Calculated properties

indium gallium oxide (amorphous, 1 In per 5 Ga), O atom (neighbours Ga at 1.85 Å (which has 4 O), Ga at 1.87 Å (5 O), Ga at 1.93 Å (5 O)), defect-free, quenched sample 3, 1 eV broadening, energy scale calibrated to ZnO's measured peak by r²SCAN with half a core hole (remark: not checked against measurements; a learned potential made the glass) => peak cross-section of the O K-edge absorption (1st of 2 peaks) 0.83 Mb, peak cross-section of the O K-edge absorption (2nd of 2 peaks) 1.37 Mb
SiHCl<sub>3</sub>(ads) on bare β-phase Si<sub>3</sub>N<sub>4</sub>(0001), coverage 0.67 per nm², reacted: split into SiHCl2 (on N and Si) and Cl (on Si), 1 Si-Cl bond opened by HSE06-D3//r²SCAN+rVV10 (remark: not checked against measurements; the surface is metastable, as it has a lower form; other products may be lower) => reactive adsorption energy from the gas (negative if exothermic) -4.25 eV